crystal; system; theory; remark; result
free pair of neutral hydrogen and zinc atoms; lowest electronic state found, relative to the separated-atom limit; scalar-relativistic LDA; not checked against measurements; "pair interaction energy at an interatomic distance of 0.25 Å 407.5 eV; pair interaction energy at an interatomic distance of 0.3 Å 262.3 eV; pair interaction energy at an interatomic distance of 0.35 Å 175.4 eV; pair interaction energy at an interatomic distance of 0.4 Å 121.4 eV; pair interaction energy at an interatomic distance of 0.45 Å 86.70 eV; pair interaction energy at an interatomic distance of 0.5 Å 63.54 eV"
free pair of neutral magnesium and cobalt atoms; lowest electronic state found, relative to the separated-atom limit; scalar-relativistic PBE0; not checked against measurements; "pair interaction energy at an interatomic distance of 1.6 Å 4.660 eV; pair interaction energy at an interatomic distance of 1.8 Å 1.900 eV; pair interaction energy at an interatomic distance of 2 Å 0.458 eV; pair interaction energy at an interatomic distance of 2.2 Å -0.235 eV"
an isolated pair of neutral Cr and Rb atoms; lowest electronic state found, relative to the separate atoms; scalar-relativistic ωB97M-V; not checked against measurements; "pair interaction energy at an interatomic distance of 1.2 Å 53.43 eV; pair interaction energy at an interatomic distance of 1.3 Å 35.84 eV; pair interaction energy at an interatomic distance of 1.4 Å 24.34 eV; pair interaction energy at an interatomic distance of 1.5 Å 16.71 eV; pair interaction energy at an interatomic distance of 1.6 Å 11.41 eV; pair interaction energy at an interatomic distance of 1.8 Å 5.341 eV"
free pair of neutral nitrogen and chlorine atoms; lowest electronic state found, relative to the separated-atom limit; scalar-relativistic Hartree-Fock; not checked against measurements; "pair interaction energy at an interatomic distance of 0.8 Å 71.22 eV; pair interaction energy at an interatomic distance of 0.9 Å 39.25 eV; pair interaction energy at an interatomic distance of 1 Å 21.00 eV; pair interaction energy at an interatomic distance of 1.1 Å 10.75 eV; pair interaction energy at an interatomic distance of 1.2 Å 5.090 eV; pair interaction energy at an interatomic distance of 1.3 Å 2.011 eV"
free pair of neutral vanadium and cadmium atoms; lowest electronic state found, relative to the separated-atom limit; scalar-relativistic Hartree-Fock; not checked against measurements; "pair interaction energy at an interatomic distance of 0.25 Å 11266.1 eV; pair interaction energy at an interatomic distance of 0.3 Å 7297.3 eV; pair interaction energy at an interatomic distance of 0.35 Å 4909.7 eV; pair interaction energy at an interatomic distance of 0.4 Å 3433.6 eV; pair interaction energy at an interatomic distance of 0.45 Å 2476.5 eV; pair interaction energy at an interatomic distance of 0.5 Å 1837.7 eV"
isolated neutral K–K diatomic system; lowest electronic state found, relative to the separated-atom limit; scalar-relativistic CCSD(T); not checked against measurements; "pair interaction energy at an interatomic distance of 3 Å -0.122 eV; pair interaction energy at an interatomic distance of 3.25 Å -0.332 eV"
free pair of neutral fluorine and krypton atoms; lowest electronic state found, relative to the separated-atom limit; scalar-relativistic CCSD(T); not checked against measurements; "pair interaction energy at an interatomic distance of 1.6 Å 3.453 eV; pair interaction energy at an interatomic distance of 1.8 Å 1.377 eV; pair interaction energy at an interatomic distance of 2 Å 0.538 eV; pair interaction energy at an interatomic distance of 2.2 Å 0.213 eV; pair interaction energy at an interatomic distance of 2.4 Å 0.081 eV"
free pair of neutral cobalt and cesium atoms; lowest electronic state found, relative to the separated-atom limit; scalar-relativistic PBE0; not checked against measurements; "pair interaction energy at an interatomic distance of 0.7 Å 687.2 eV; pair interaction energy at an interatomic distance of 0.8 Å 415.7 eV; pair interaction energy at an interatomic distance of 0.9 Å 250.3 eV; pair interaction energy at an interatomic distance of 1 Å 152.1 eV; pair interaction energy at an interatomic distance of 1.1 Å 94.19 eV; pair interaction energy at an interatomic distance of 1.2 Å 59.23 eV"